We ran r²SCAN on the (10-11) surface plane of YBi (P-6m2) and found that its surface energy γ is 0.75 J m⁻².

We ran rev-vdW-DF2 on PdP2 (Cmce) and found that its ρ is 5.65 g/cm³, its signed distance to the hull of all other phases (positive above) is 220 meV/atom and its Fermi-level density of states is 0.08 per eV per atom. When PdP2 (C2/c) is measured, the density is 5.638 g/cm³ (x-ray).

We ran HSEsol on ZnSi3P2 (I-4m2) and found that its calculated lowest direct bandgap is 0.63 eV and its ρ is 3.06 g/cm³.

When TlCdSbS3 (Pmn2_1) is calculated with r²SCAN, the volume is 29.1 A^3/atom.

When Ti3O3N2 (Cmcm) is calculated with r²SCAN, the calculated lowest direct bandgap is 1.95 eV.

When CsScO2 (Pbca) is calculated with r2SCAN+rVV10, the magnetic moment per atom is 0.00 μ_B/atom.

When the (111) surface of Ca2AuP (Fm-3m) is calculated with r²SCAN (remark: may be polar), the surface energy γ is 0.80 J m⁻².

When Zr7Ti2O9 (P-62m) is calculated with r2SCAN+U, the volume is 12.4 A^3/atom.

When CoBO3 (R-3c) is calculated with r²SCAN, the calculated lowest direct bandgap is 1.29 eV.

When CoRuSi2 (P4/mmm) is calculated with r2SCAN, with independent particles, the film extinction coefficient at 193 nm is 1.85 and the refractive index n of the film at 193 nm is 2.96.

When Ag4Zn (Pnma) is calculated with r2SCAN, at 300 K with vibrations, the equilibrium volume at room temperature (r2SCAN + phonons) is 16.96 A^3/atom.

We ran PBEsol on Fr2GeO3 (Cmce) and found that its formation energy per atom is -1.70 eV/atom.